{"formula": "aqueous cleavage of the Sn-O bond of Sn(CH3)(OH)2-OSn(OH)2CH3 (a cluster model of a tin-oxo resist) by two HF", "case": "via initial addition of the incoming ligand to the metal, 1 M etchant as a preformed complex, 3 added explicit waters", "xc": "PBE0-D3(BJ)/SMD//B3LYP-D4", "remark": "this method missed its lab check; includes the metal's uptake of water; the metal may hold too few waters; forms with a further bridge, which can be much lower, were left out", "Gibbs energy of the fourth intermediate relative to the separated reactants (with the bond whole and a new group other than water on the metal, 25 °C) [kJ/mol]": -52.2, "Gibbs energy of the fifth transition state relative to the separated reactants (Sn-O breaks, 25 °C) [kJ/mol]": -27.7, "Gibbs energy of the product complex relative to the separated reactants (25 °C) [kJ/mol]": -45.1}
{"formula": "Si-N cleavage reaction in the SiN_x wet etch by aqueous H2SO4 (model cluster SiF3-N(SiH3)2)", "case": "1 M pre-complexed etchant, +3 explicit H2O, associative route", "xc": "ωB97M-V/SMD//B3LYP-D4", "remark": "this method missed its lab check", "Gibbs energy of the fourth intermediate relative to the separated reactants (adduct, 25 °C) [kJ/mol]": 20.6, "Gibbs energy of the fifth transition state relative to the separated reactants (Si-N breaks, 25 °C) [kJ/mol]": 31.6, "Gibbs energy of the product complex relative to the separated reactants (25 °C) [kJ/mol]": -6.5}